compound	space group	case	method	VBM depth below vacuum [eV]
In5N2AsSb2(0 1 0) surface	Cm	6.0 Å slab	HSE06	5.19
MgCdHgTe3(0 1 0) surface	Cm	9.2 Å slab	LDA	5.53